We ran HSE06 on F at the N position in cubic MoN (molybdenum mononitride) (Pm-3m) (1 out of 12) and found that its substitution energy is -2.35 eV.
We ran PBEsol on Sn at the Cd position in rhombohedral CdCN2 (cadmium cyanamide) (R-3m) (1 out of 8) and found that its substitution energy is 0.63 eV.
When Sn at the In position (site 1 of 4) in rhombohedral In4Al3P6As (R3m) (1 out of 12) is calculated with LDA (remark: doubtful: it includes the strain energy of another functional's geometry), the substitution energy is 1.23 eV.
When Ag substituting for Si in SiN2 (Pa-3) (1 in 16) is calculated with r2SCAN, the substitution energy is 8.35 eV.
We ran HSE06 on Mo at the Pd position in Cu3Au-type PdCu3 (1 out of 8) and found that its substitution energy is 3.36 eV.
When Bi substituting for Te (site 1 of 2) in In4Te2SeS (R3m) (1 in 8) is calculated with optB86b-vdW (remark: doubtful: it includes the strain energy of another functional's geometry), the substitution energy is 1.27 eV.
We ran HSE06 on Y at the vanadium position (12-fold site) in tetragonal V5Se4 (I4/m) (1 out of 15) and found that its substitution energy is 1.88 eV.
We ran SOGGA on Se at the As position in orthorhombic B4PAsSb2 (Pmm2) (1 out of 8) (remark: doubtful: it includes the strain energy of another functional's geometry) and found that its substitution energy is 1.02 eV.
We ran MS1 on Ta at the Sc position (15-fold site) in hexagonal Sc2Ni12P7 (P-6) (1 out of 4) (remark: doubtful: it includes the strain energy of another functional's geometry) and found that its substitution energy is 2.20 eV.
We ran r²SCAN+rVV10 on S substituting for Br in CsTlBr2 (R-3m) (1 in 14) and found that its substitution energy is 2.83 eV.
We ran r²SCAN+D3(BJ)+SOC on Se substituting for Te (site 3 of 8) in HfZr2PtTe8 (P3m1) (1 in 32) (remark: doubtful: it includes the strain energy of another functional's geometry) and found that its substitution energy is -0.71 eV.
When In substituting for Bi (7-fold site) in BiNbO4 (P-1) (1 in 4) is calculated with HSE06, the substitution energy is -0.60 eV.
We ran PBEsol on Si substituting for O (site 5 of 5) in Y2GeO5 (C2/c) (1 in 20) and found that its substitution energy is 7.12 eV.
When Co substituting for Ga in rock-salt GaTe (Fm-3m) (1 in 16) is calculated with r2SCAN, the substitution energy is 0.84 eV.
We ran rVV10 on Sb at the S position (site 3 of 4) in monoclinic Pt4S4Se3Te (Pm) (1 out of 8) and found that its substitution energy is 0.37 eV.
We ran MACE-MPA-0 (machine-learned potential) on Ge substituting for Al in W3Mo3Al2 (R32) (1 in 8) and found that its substitution energy is 0.67 eV.